First-principles data

ZrRh2Zn [No. 225]
functional: r2SCAN
compression modulus: 191 GPa